Calculated properties

## titanium trisulfide (TiS₃) (P2₁/m, No. 11), atomically thin sheet, number of layers: 1
PBE+D3(BJ) results
E_vac − E_VBM: 5.38 eV

## Pb2CuTeO6 (I4/m), N substituting for O (1-fold site), 1 in 30
HSE06 results
remark: doubtful
calculated largest eigenvalue gap in the neighborhood of the Fermi level: 1.528 eV

## gadolinium vanadate (GdVO₄) (I4₁/amd, No. 141), (110) surface, film 10.3 angstroms in thickness
PBE results
largest local magnetic moment (spin contribution): 6.776 μB

## FeB-type titanium monosilicide, scandium atom occupying a titanium lattice site, Sc doping level: 6.25%
PBE results
mean density of states in a window of roughly ±0.4 eV centred on EF: 0.437 states/eV per atom

## Li₃GaIn₂O₆ (C2/m, No. 12)
MACE-MPA-0 (machine-learned potential) results
polycrystalline shear modulus in the Voigt-Reuss-Hill approximation: 50.60 GPa
VRH-averaged elastic modulus E: 128.7 GPa
ω_max(Γ) of the simulation cell: 558.0 cm⁻¹
ν_VRH: 0.272
longitudinal wave velocity of the polycrystalline aggregate: 5.462 km/s
speed of sound (shear waves, polycrystal): 3.059 km/s

## Sc2SeTe2 (P-6m2), (11-20) surface, 4.4 Å film
PBE results
E_vac − E_VBM: 4.99 eV

## In₂Ga₃AlSb₆ (Pm, No. 6)
LDA results
density: 5.535 g/cm³
avg. NN distance rNN: 2.660 Å
unit-cell parameter a: 7.604 Å
lattice parameter b: 4.394 Å
c lattice constant: 10.74 Å
cell angle beta (conventional cell): 90.07 deg

## sinoite (disilicon dinitride oxide), neutral nitrogen vacancy defect, 30 atoms per supercell
PBE+D3 results
total spin magnetic moment of the cell: 1 μB
largest local magnetic moment (spin contribution): 0.459 μB

## lanthanum lutetium oxide (LaLuO₃) (P3m1, No. 156)
MACE-MPA-0 (machine-learned potential) results
remark: without LO-TO splitting
top zone-centre optical mode: 504 cm⁻¹

## BiSb₃Se₂Te₄, atomically thin sheet
SCAN results
E_vac − E_VBM: 5.11 eV

## In2S3 (R-3c), Pb substituting for In, 1 in 12
LDA results
remark: doubtful
total spin magnetic moment of the cell: 0.020 μB
largest local magnetic moment (spin contribution): 0.003 μB

## HfWO₄ (010) surface (Cmmm, No. 65), film 6.9 angstroms in thickness
LDA results
work function Φ: 4.32 eV

## ordered Cd₀.₅Zn₀.₅Te (P3m1, No. 156)
r2SCAN results
calculated largest eigenvalue gap in the neighborhood of the Fermi level: 1.314 eV
calculated occupied-unoccupied gap: 1.314 eV

## In₃AlGa₂S₃Se₃ (Cm, No. 8), atomically thin sheet, number of layers: 3
PET-MAD-S 1.6+D3(BJ) (machine-learned potential) results
cleavage energy Ecl: 0.31 J m-2

## zinc blende cadmium sulfide
rSCAN results
calculated energy band gap: 1.44 eV
experiment: band gap = 2.4 eV (zincblende, 300 K, direct)

## Ga₃AlP₃As (010) surface (Cm, No. 8), film 3.9 angstroms in thickness
GLLB-SC results
calculated minimum vertical band gap: 3.247 eV

## scandium aluminate (ScAlO₃) (R3c, No. 161), (112̄0) surface, film 7.7 angstroms in thickness
PBE results
CBM depth below vacuum: 2.88 eV

## Ni₃GeSi₂ (Pmmn, No. 59)
PBE results
atomic volume: 12.3 Å³/atom

## CdI2-type hafnium diselenide, atomically thin sheet, number of layers: 1
PBE+D3(BJ) results
CBM depth below vacuum: 4.95 eV

## SrCu₂Sb₂ (P4/nmm, No. 129), neutral antimony vacancy defect (5-fold site), 30 atoms per supercell
PBEsol results
mean density of states in a window of roughly ±0.4 eV centred on EF: 0.288 states/eV per atom

## ordered GaTe₀.₂₅Se₀.₇₅ (P2/m, No. 10)
PBEsol+D3(BJ) results
calculated energy band gap: 0.49 eV

## GaBNP (P6̄m2, No. 187), oxygen atom occupying a nitrogen lattice site, substituted fraction x = 1/9
optB88-vdW results
calculated occupied-unoccupied gap: 0.000 eV

## chalcopyrite copper indium diselenide (I4̄2d, No. 122), silicon atom occupying an indium lattice site, substituted fraction x = 1/8
r2SCAN results
calculated occupied-unoccupied gap: 0.000 eV

## ordered ZnSe₀.₅Te₀.₅ (P3m1, No. 156)
SCAN results
calculated energy band gap: 0.90 eV
experiment: ZnSe0.5Te0.5 (alloy, F-43m): band gap = 2.3 eV